DFT results

When Rb<sub>4</sub>TlZn<sub>3</sub>F<sub>12</sub> (Im-3m) is calculated with r²SCAN, the average volume per atom is 15.4 Å³ per atom.
When PdPt<sub>5</sub> (P4/mmm) is calculated with r²SCAN, the Pd 4d electron count per atom (filled states) is 9.2, the band center ε_4d − E<sub>F</sub> of occupied Pd states is -2.78 eV, the Pt 5d electron count per atom (filled states) is 8.9 and the band center ε_5d − E<sub>F</sub> of occupied Pt states is -3.37 eV.
When ScHfCu<sub>6</sub> (Pmm2) is calculated with r²SCAN, the real part of the dielectric constant at a wavelength of 633 nm is -0.57 and the optical dielectric constant (imaginary part, 633 nm) is 13.
When SrRhPtGa2 (I-4m2) is calculated with r²SCAN, the ρλ product along the least favorable axis is 20.7 ×10⁻¹⁶ Ω m².
We ran r2SCAN+rVV10 on SrCa<sub>2</sub>Cl<sub>6</sub> (P-31m) and found that its nearest-neighbour bond length d(Ca–Cl) is 2.72 angstrom and its nearest-neighbour bond length d(Sr–Cl) is 2.90 angstrom.
We ran r²SCAN on Pd2PtAgB (P4/mmm) and found that its R at λ = 450 nm is 58 %, its R at λ = 550 nm is 67 %, its R at λ = 633 nm is 65 % and its R at λ = 650 nm is 65 %.
We ran r²SCAN on thortveitite-type Cd2As2O7 (C2/m) and found that its pressure coefficient of the band gap dE_g/dP is 30.7 meV/GPa, its calculated hydrostatic deformation potential of the gap (dE_g/dlnV) is -3.12 eV, its calculated volume deformation potential of the minimum direct band gap is -5.76 eV and its modulus of hydrostatic compression is 102 GPa.
We ran r²SCAN on Fe<sub>2</sub>Ni<sub>9</sub>Zn (P4/mmm) and found that its imaginary part of the interband dielectric function at 3 eV is 13 and its imaginary part of the interband dielectric function at 5 eV is 5.0.
We ran r2SCAN+U on BaPu<sub>2</sub>O<sub>4</sub> (Fd-3m) and found that its nearest-neighbour bond length d(Pu–O) is 2.38 angstrom and its nearest-neighbour bond length d(Ba–O) is 2.58 angstrom.
We ran r²SCAN on Y<sub>2</sub>CoPdAl<sub>4</sub> (Amm2) and found that its ρλ product along the least favorable axis is 23.2 ×10⁻¹⁶ Ω m².
We ran r2SCAN+rVV10 on Hg4Br (C2/m) and found that its Hg 5d projected DOS at the Fermi level (states/eV per Hg atom) is 0.011 and its Br 4p projected DOS at the Fermi level (states/eV per Br atom) is 0.10.
When SrYAgSeS<sub>2</sub> (Cmcm) is calculated with r²SCAN, the pressure coefficient of the band gap dE_g/dP is 0.0 meV/GPa, the calculated hydrostatic deformation potential of the gap (dE_g/dlnV) is 0.00 eV, the calculated volume deformation potential of the minimum direct band gap is -0.69 eV and the modulus of hydrostatic compression is 47.5 GPa.
When Ti<sub>4</sub>Zn<sub>3</sub> (P6/mmm) is calculated with r²SCAN, the L* (CIELAB colour) is 80, the redness (a*) is -2, the CIE 1976 b* coordinate is 7 and the C* (CIELAB color) is 7.
When CeBS<sub>3</sub> (Pna2<sub>1</sub>) is calculated with r²SCAN, the onset of opposite-spin states below the top of the valence band is 1.07 eV and the fully spin-polarised energy range at the bottom of the conduction band is 0.62 eV.
We ran r²SCAN on Ti<sub>2</sub>MnRh<sub>3</sub> (Cmmm) and found that its DOS(E<sub>F</sub>) is 0.50 per eV per atom.
We ran r²SCAN on Cd2Ru(CN)6 (P-31m) and found that its average volume per atom is 15.4 Å³ per atom.